Simulation summary

Pb2HfZrO6 [Imm2] by mBJ -> hole effective mass (harmonic mean over directions) 1.562 m₀
BiTaS₄ [I4₁/a, no. 88] by r²SCAN -> hole effective mass (harmonic mean over directions) 0.773 m₀